Calculated properties

| crystal | system | method | remark | FS segregation energy with the solute in its most stable site on either fracture surface, substitutional site in bulk Al as zero (negative = bound) [eV] |
|---|---|---|---|---|
| Zr solute atom at the Σ3 (112) symmetric tilt grain boundary about [11̄0] in fcc Al | one solute atom per 0.78 nm² | r2SCAN meta-GGA | not checked against measurements; may depend on the cell's size | 0.09 |